| crystal | symmetry | case | functional | E$_{ads}$ of NH (HSE06+D4) [eV] | E$_{ads}$ of N$_{2}$ (HSE06+D4) [eV] | NH adsorption energy minus N$_{2}$ adsorption energy using HSE06 with Grimme's D4 dispersion correction [eV] |
|---|---|---|---|---|---|---|
| HfTiAs | I4/mmm | (001) surface | the study of adsorption in HSE06+D4 (starting from r²SCAN's structures) | -0.77 | -1.07 | 0.30 |